bilayer ZrSe₂ (antiparallel, AbC AcB stacking), 4 GPa pressure applied perpendicular to the layers, first letter is the lowest site, anion sites in capitals
functional: DFT-LDA
remark: not checked against measurements
interlayer distance between facing atomic planes: 2.621 Å
electrostatic potential of the top vacuum region relative to the bottom one: 132.5 mV
interlayer shear mode frequency in the rigid-layer approximation: 22.2 cm⁻¹
out-of-plane rigid-layer mode frequency: 56.3 cm⁻¹
site-averaged interlayer electrostatic potential difference φ_upper − φ_lower: 102.1 mV

an O vacancy holding one H in amorphous In-Zn oxide (In:Zn = 1:1)
functional: HISS
remark: a learned potential made the glass; not checked against measurements; leaves out levels buried in the valence band; some of its traps are shallow in r2SCAN, and may ionise in a larger cell
site-to-site spread (SD) of the occupied defect Kohn-Sham eigenvalue, charge state -1: 0.29 eV